Calculated properties

Calculations on the Hf-Mg pair (Hf_Si–Mg_Si) in β-trisilicon tetranitride (charge -1, spin 1/2, about Cs symmetry, nucleus: N with 3 Si at 1.75 to 1.77 Å, 2.86 Å from the atom with the most spin, mean of 2 alike) with HSE06 yield a nitrogen-14 hyperfine interaction tensor eigenvalue closest to zero of 2.26 MHz, an intermediate-magnitude principal value of the ¹⁴N hyperfine tensor of 2.28 MHz, a largest-magnitude principal component of the nitrogen-14 hyperfine interaction of 15.8 MHz and a part of the ¹⁴N hyperfine constant a_iso due to core-electron spin polarization of -4.36 MHz.

Calculations on the O-Ti pair (O_N–Ti_Al) in aluminium nitride (AlN) (charge +1, spin 1/2, about Cs symmetry, nucleus: N with 3 Al at 1.88 to 1.89 Å and 1 Ti at 2.07 Å, 2.07 Å from the atom with the most spin) with HSE06 yield a nitrogen-14 hyperfine interaction tensor eigenvalue closest to zero of -0.07 MHz, an intermediate-magnitude principal value of the ¹⁴N hyperfine tensor of -4.44 MHz, a largest-magnitude principal component of the nitrogen-14 hyperfine interaction of -4.74 MHz and a part of the ¹⁴N hyperfine constant a_iso due to core-electron spin polarization of -0.49 MHz.

Calculations on Cr on B's site in BN (space group F-43m) (charge -2, spin 5/2, about Td symmetry, nucleus: N with 3 B at 1.48 Å and 1 Cr at 1.88 Å, 1.88 Å from the atom with the most spin, mean of 4 alike) with HSE06 yield a nitrogen-14 hyperfine interaction tensor eigenvalue closest to zero of -1.78 MHz, an intermediate-magnitude principal value of the ¹⁴N hyperfine tensor of -2.52 MHz, a largest-magnitude principal component of the nitrogen-14 hyperfine interaction of -2.52 MHz and a part of the ¹⁴N hyperfine constant a_iso due to core-electron spin polarization of -0.14 MHz.

Calculations on Ca on Ga's site next to In on Ga's site in wurtzite GaN (space group P63mc) (charge 0, spin 1/2, about C1 symmetry, nucleus: N with 4 Ga at 1.92 to 1.96 Å, 2.88 Å from the atom with the most spin) with HSE06 yield a nitrogen-14 hyperfine interaction tensor eigenvalue closest to zero of 0.66 MHz, an intermediate-magnitude principal value of the ¹⁴N hyperfine tensor of 0.67 MHz, a largest-magnitude principal component of the nitrogen-14 hyperfine interaction of 10.8 MHz and a part of the ¹⁴N hyperfine constant a_iso due to core-electron spin polarization of -3.33 MHz.